DFT results

With LDA, we obtain for the (10$\bar{1}$0) surface plane of PbZnYb (P6$_3$mc, #186) (12.2 Å slab) (remark: doubtful: it includes the strain energy of another functional's geometry) a surface energy of 1.27 J/m². Calculations on the (10-10) surface of Sc3AgIn2 (P-3m1) (12.8 Å film) with PET-OMat-S (machine-learned potential) yield a surface energy of 1.07 J/m².